{"formula": "silver subfluoride (Ag2F)", "sg": "P-3m1", "case": "(10-10)-oriented surface, film 7.6 angstroms in thickness", "xc": "DFT-PBEsol", "near-Fermi-level density of states (DOS, window half-width ≈ 0.2 eV) [states/eV per atom]": 0.157}
{"formula": "(100)-oriented tetragonal NbTiO4 surface", "sg": "I-4m2", "case": "film 7.8 angstroms in thickness", "xc": "DFT-PBE", "near-Fermi-level density of states (DOS, window half-width ≈ 0.2 eV) [states/eV per atom]": 0.181}
{"formula": "corundum vanadium(III) oxide", "sg": "R-3c", "xc": "DFT (LDA)", "remark": "doubtful", "near-Fermi-level density of states (DOS, window half-width ≈ 0.2 eV) [states/eV per atom]": 0.354, "near-E_F spin polarization [%]": 10.65}
{"formula": "(110)-oriented cubic BiInIr surface", "sg": "F-43m", "case": "film 4.6 angstroms in thickness", "xc": "DFT (LDA)", "near-Fermi-level density of states (DOS, window half-width ≈ 0.2 eV) [states/eV per atom]": 0.620}
{"formula": "hexagonal TaSiC2", "sg": "P6_3mc", "xc": "DFT-PBE", "near-Fermi-level density of states (DOS, window half-width ≈ 0.2 eV) [states/eV per atom]": 0.368}
{"formula": "(010)-oriented orthorhombic TaTi surface", "sg": "Cmmm", "case": "film 18.6 angstroms in thickness", "xc": "DFT-PBEsol", "near-Fermi-level density of states (DOS, window half-width ≈ 0.2 eV) [states/eV per atom]": 1.788}
{"formula": "NiAg", "sg": "P-6m2", "xc": "revPBE", "remark": "doubtful", "near-Fermi-level density of states (DOS, window half-width ≈ 0.2 eV) [states/eV per atom]": 1.088, "near-E_F spin polarization [%]": -60.62}
{"formula": "(100)-oriented tetragonal Al4CuRu surface", "sg": "I422", "case": "film 8.9 angstroms in thickness", "xc": "DFT-PBEsol", "near-Fermi-level density of states (DOS, window half-width ≈ 0.2 eV) [states/eV per atom]": 0.550}